{"compound": "surface formed by adsorbing HF on bare InP(110) at an areal density of 0.7 nm⁻²", "system": "1.47 nm² supercell", "method": "r2SCAN+rVV10", "remark": "from a provisional projection", "F-In ICOHP (avg.), added F attached to 1 In [eV]": -5.11, "avg. F-In bond order from ICOBI, added F on 1 In": 0.58}
{"compound": "substitutional Sc on the Al site at the Al3Sc(111)/Ru(0001) coincidence interface", "system": "interfacial area of 0.87 nm² per antisite, 3:13 surface-cell matching, rotated 16.1°, strains of 2.7% and 2.7% applied to Ru", "method": "DFT (r2SCAN)", "remark": "not checked against measurements; an idealized interface, with no sites tried inside the Ru; the conductor would break within itself first", "free-surface segregation energy from a substitutional site in bulk Al3Sc (negative if bound) (antisite atom on the Ru fracture surface) [eV]": -0.88}
{"compound": "OH-terminated amorphous SiO2 (4.1 OH nm⁻²)", "system": "etch step (*O)2Si(OH)2 + HCOOH(g) → (*O)Si(OCHO)(OH)2 + *OH (HCOOH breaking the Si-O back bond; once the site has reacted with 1 H2O), Si site, reactant r(Si-O) = 1.61, 1.63, 1.63, 1.63 Å, rupture of the 1.63 Å bond, A_cell = 1.45 nm²", "method": "HSE06-D3(BJ)//r2SCAN+rVV10 with a CCSD(T) cluster correction", "remark": "not checked against measurements; one patch of a glass that a learned potential made; one site of one small amorphous model; the surface is metastable, as it has a lower form", "initial-state adsorption energy Ead (negative for binding) [eV]": -0.84, "E_rxn (product minus isolated reactants) [eV]": 0.04}
{"compound": "interstitial H in amorphous In-Ga-Zn oxide (In:Ga:Zn = 1:3:2)", "system": "168-atom sample no. 3", "method": "DD-PBE0 + transition-state theory with r2SCAN prefactors", "remark": "a learned potential made the glass; the activation energy is too high, to judge by measurements", "lg(D / cm² s⁻¹) at 100 °C for q = +1": -24.7, "lg(D / cm² s⁻¹) at 200 °C for q = +1": -19.8, "lg(D / cm² s⁻¹) at 300 °C for q = +1": -16.6, "lg(D / cm² s⁻¹) at 400 °C for q = +1": -14.3}
{"compound": "O2 molecule at an interstitial site in amorphous InGaZnO with an In:Ga:Zn ratio of 1:3:6", "system": "charge -1, as a superoxide ion, with O bonded to Zn at 2.26 Å, In at 2.43 Å, and O bonded to Zn at 2.07 Å", "method": "DFT (r2SCAN)", "remark": "a learned potential made the glass", "d_O–O [angstrom]": 1.339, "harmonic wavenumber of the highest localised defect vibration (host immobilised) [cm⁻¹]": 1074, "average Bader charge of those O atoms [e]": -0.43}
{"compound": "InGaZnO4 (space group R3m) doped with 1.4×10²¹ cm⁻³ Sb on 11.1% of the In sites", "system": "gallium and zinc occupying different crystal layers, neutral dopant superlattice, r2SCAN cell parameters of the undoped host, SOC excluded", "method": "LAK on r2SCAN geometries", "remark": "not checked against measurements", "doping-induced valence band edge shift (aligned at the host cores) [eV]": -0.003, "retained spectral weight at the valence band maximum (VBM) [%]": 99, "fraction of the valence band edge state on antimony [%]": 0.0}
{"compound": "oxygen vacancy near the a-ZrO2/a-SiO2 interface", "system": "0.3 Å into the amorphous ZrO2 from interface 1, total charge 0, reaction: the O vacancy + H2 → 2 H on its cations", "method": "HISS + transition-state theory with a kT/h prefactor", "remark": "one path at one site in one model; the H2 is bound to the site; not checked against measurements", "log10(k_rev/s⁻¹) with zero-point energy correction at 125 °C": -5.1, "log10(k_rev/s⁻¹) with zero-point energy correction at 400 °C": 2.5}
{"compound": "isolated neutral Re–Hg atom pair", "system": "lowest electronic state found, unrestricted calculation", "method": "scalar-relativistic r2SCAN", "net unpaired electron count at an internuclear distance of 0.45 Å": 1, "net unpaired electron count at an internuclear distance of 0.5 Å": 1, "net unpaired electron count at an internuclear distance of 0.6 Å": 1, "net unpaired electron count at an internuclear distance of 0.7 Å": 3, "net unpaired electron count at an internuclear distance of 0.8 Å": 3, "net unpaired electron count at an internuclear distance of 0.9 Å": 3}
{"compound": "InGaZnO4 (amorphous)", "system": "Ga atom (bonded to 5 O at 1.84 to 2.15 Å), non-defective cell, melt-quench realization 7", "method": "r2SCAN with semicore states", "remark": "such values missed their lab check; a learned potential made the glass", "⁷¹Ga NMR quadrupolar coupling parameter C_Q [MHz]": 15.3}
{"compound": "atomic N adlayer on Al-terminated θ-CuAl2(001)", "system": "supercell area of 1.46 nm²", "method": "rev-vdW-DF2", "remark": "not checked against measurements", "adlayer formation energy per adsorbate at 0.7/nm², with gas-phase N2 as the reference state [eV]": -1.50}
{"compound": "NiAs-type RhTe", "method": "RPBE", "remark": "not checked against measurements", "electron-phonon coupling constant λ": 0.660, "a-axis transport EPC constant": 0.650, "transport electron-phonon coupling constant λtr along c": 0.906, "ω_log [meV]": 10.3}
{"compound": "InGaZnO4 (space group R3m) doped with 1.4×10²¹ cm⁻³ Hf on 11.1% of the Zn sites", "system": "gallium and zinc occupying different crystal layers, neutral dopant superlattice, r2SCAN cell parameters of the undoped host, SOC excluded", "method": "DFT (r2SCAN)", "remark": "not checked against measurements", "band velocity at EF normalised to the undoped value after correction for band folding by the dopant array": 1.01, "unfolded spectral weight at the Fermi wave vector kF [%]": 97, "proportion of the band's wavefunction weight on Hf sites at E = EF [%]": 1.0, "percentage contribution of the replaced atom to the undoped band at the Fermi level [%]": 1.1}
{"compound": "the gas-phase ligand exchange Ni(CH2CHCH2)Cp + AlCl3 → NiCpCl + Al(CH2CHCH2)Cl2", "method": "collision-limit rate theory on ωB97M-V//ωB97X-D3(BJ)", "remark": "not checked against measurements; no saddle was found, and the real rate may be far lower; needs a change of spin, so may be far slower", "log10 of the upper limit to the high-pressure rate constant (cm³ molecule⁻¹ s⁻¹) for the triplet pathway at 100 °C": -16.0, "log10 of the upper limit to the high-pressure rate constant (cm³ molecule⁻¹ s⁻¹) for the triplet pathway at 200 °C": -14.3, "log10 of the upper limit to the high-pressure rate constant (cm³ molecule⁻¹ s⁻¹) for the triplet pathway at 300 °C": -13.1, "log10 of the upper limit to the high-pressure rate constant (cm³ molecule⁻¹ s⁻¹) for the triplet pathway at 400 °C": -12.4}
{"compound": "gas-phase dissociative electron attachment e⁻ + ZrCpCl2 → ZrCl2 + Cp⁻", "method": "CCSD(T)//ωB97X-D3(BJ)", "remark": "not checked against measurements", "thermochemical reaction threshold ΔE(0 K) [eV]": 3.10}
{"compound": "perovskite SrTiO3 with 1 Sc and 1 Ta both substituting for Ti per 4 formula units", "system": "most favorable arrangement found, cell and ions relaxed, space group P1, referred to pseudo-cubic axes a ≤ b ≤ c", "method": "DFT (LDA)", "remark": "not checked against measurements", "unit-cell edge length a [angstrom]": 3.898, "b-axis length [angstrom]": 3.904, "cell length c [angstrom]": 3.944, "Vf.u. [Å3]": 60.03, "average bond angle at the anions bridging octahedra [degrees]": 166.0, "maximum deviation of the cell angles from 90° [degrees]": 0.2}
{"compound": "gas-phase dissociative ionization e⁻ + SiBr(OMe)3 → SiBr(OMe)2⁺ + OCH3 + 2 e⁻", "method": "r2SCAN-D4//ωB97X-D3(BJ)", "remark": "not checked against measurements", "thermochemical reaction threshold ΔE(0 K) [eV]": 11.58}
{"compound": "vacant O site in amorphous In–Zn oxide (In:Zn = 5:1)", "system": "realization no. 6 of the 174-atom cell", "method": "HISS", "remark": "a learned potential made the glass; not checked against measurements", "EC − ε(+2/0) with each charge state at its lowest-energy site [eV]": -0.55}
{"compound": "Ga3≡N• dangling bond near the Si3N4/polar GaN interfaces", "system": "1.1 Å from the Si3N4/N-face GaN(000-1) interface (interface 2), on the GaN side", "method": "TASK", "remark": "one site in one model; shallow levels aren't counted", "energetically favoured charge state with EF at the top of the GaN valence band [e]": 0.00, "most stable defect charge when the Fermi energy is at the bottom of the GaN conduction band [e]": -1}
{"compound": "gaseous Me2S2⁺", "system": "doublet, cation of: dimethyl disulfide", "method": "ωB97X-D3(BJ)", "zero-point energy [eV]": 2.129}
{"compound": "reaction TaCp(NH)(CO)2* → TaCp(NH)(CO)* + CO* on N-terminated ε-TaN(10-11)", "method": "RPBE//rev-vdW-DF2", "transition-state energy relative to the adsorbed reactant [eV]": 0.36}
{"compound": "a shorted capacitor of polar (Pca21) ZrO2 (001) between W(110) electrodes", "system": "6 cation planes thick, bcc W strained to fit the film, abrupt single-domain model, polarization counted from cubic fluorite", "method": "r2SCAN+rVV10", "remark": "not checked against measurements", "lower principal epitaxial strain of the electrode on the film (tensile positive) [%]": 0.8, "major principal strain imposed on the electrode to fit the film (positive in tension) [%]": 2.6}
{"compound": "bimolecular gas-phase exchange MoF6 + Al(C2H5)3 → Mo(C2H5)F5 + Al(C2H5)2F", "method": "r2SCAN-D4//ωB97X-D3(BJ)", "remark": "not checked against measurements", "H(TS) − H(separated reactants) at 298 K on the singlet (S = 0) surface [kJ/mol]": -24.1}
{"compound": "a free-standing (111) film of 8 cation layers cut from monoclinic (P21/c) ZrO2", "system": "in-plane lattice relaxed, with areas as cut, bare", "method": "r2SCAN+rVV10", "remark": "not checked against measurements", "cation interlayer distance d_1,2, counted from the surface and averaged over the two sides of the slab [angstrom]": 2.850, "cation interlayer distance d_2,3, counted from the surface and averaged over the two sides of the slab [angstrom]": 2.864, "cation interlayer distance d_3,4, counted from the surface and averaged over the two sides of the slab [angstrom]": 2.863, "cation interlayer distance d_4,5, counted from the surface and averaged over the two sides of the slab [angstrom]": 2.862}
{"compound": "gas-phase dissociation HfCl4(NMe3)⁺ (in loosely held pieces) → HfCl3(NMe3) + Cl⁺", "method": "ωB97M-V//ωB97X-D3(BJ)", "remark": "not checked against measurements", "reaction energy for dissociation at 0 K [eV]": 9.59}
{"compound": "β-Si3N4(0001) surface with 6.0 NH2 groups and 6.0 NH groups per nm²", "system": "etch step (*N)2(*NH)SiF + HCl(g) + NH3(g) → (*N)2SiClF···*NH2 + NH3(g) (HCl adding across the Si-N back bond (to *NH), with NH3 as the proton's relay), cell area 1.50 nm²", "method": "transition-state theory on rev-vdW-DF2//r2SCAN+rVV10", "remark": "r2SCAN+rVV10 missed its lab check on barriers; a higher saddle may lie on the way; the saddle covers only a later part of the step", "common logarithm of the barrier-crossing rate coefficient in s⁻¹ from the beginning of the reaction path at 25 °C": -27.3, "common logarithm of the barrier-crossing rate coefficient in s⁻¹ from the beginning of the reaction path at 250 °C": -10.2, "common logarithm of the barrier-crossing rate coefficient in s⁻¹ from the beginning of the reaction path at 600 °C": -1.1}
{"compound": "the gas-phase dissociation InCl2(OH) → InCl(OH) + Cl", "method": "CCSD(T)//ωB97X-D3(BJ)", "remark": "not checked against measurements", "bond dissociation energy at 0 K [eV]": 3.73}
{"compound": "A-type La2O3", "system": "V_O center, charge +1, spin 1/2, on the O site with 6 La at a mean 2.73 Å, about D3d symmetry, nucleus: La with 6 O at 2.30 to 2.72 Å, with the most spin, mean of 6 alike", "method": "hybrid DFT (HSE06)", "remark": "the isotropic part lacks core polarization", "A_iso(¹³⁹La) [MHz]": 124, "lanthanum-139 axial hyperfine parameter b (with A∥ = a + 2b) [MHz]": 21.4}
{"compound": "gas-phase ion-pair dissociation e⁻ + CrF3 → CrF2⁺ + F⁻ + e⁻", "method": "B2GP-PLYP-D3(BJ)//ωB97X-D3(BJ)", "remark": "not checked against measurements", "thermochemical reaction threshold ΔE(0 K) [eV]": 10.99}
{"compound": "gas-phase dissociation SiCl2(SMe2)⁺ → SiCl2⁺ + Me2S", "method": "ωB97M-V//ωB97X-D3(BJ)", "remark": "not checked against measurements", "reaction energy for dissociation at 0 K [eV]": 2.65}
{"compound": "gas-phase ion-pair formation e⁻ + RuCpMe(CO) → RuCp(CO)⁺ + CH3⁻ + e⁻", "method": "r2SCAN-D4//ωB97X-D3(BJ)", "remark": "not checked against measurements", "thermochemical reaction threshold ΔE(0 K) [eV]": 9.11}
{"compound": "antipolar Hf0.5Zr0.5O2 (orthorhombic, Pbca, No. 61) with site occupancies of 6.25% Sc (cation) and 3.12% F (anion)", "system": "stress-free, Hf15Zr15Sc2O62F2 SQS supercell, one configuration", "method": "DFT (PBEsol)", "remark": "not checked against measurements", "pseudocubic short-axis length [angstrom]": 5.005, "length of the middle pseudocubic axis [angstrom]": 5.064, "largest pseudocubic lattice parameter [angstrom]": 5.229}
{"compound": "the gas-phase ion-pair formation e⁻ + MoCpMe(CO) → MoCp(CO)⁺ + CH3⁻ + e⁻", "method": "ωB97M-V//ωB97X-D3(BJ)", "remark": "not checked against measurements; a ground state's spin is unsure", "thermochemical reaction threshold ΔE(0 K) [eV]": 8.77}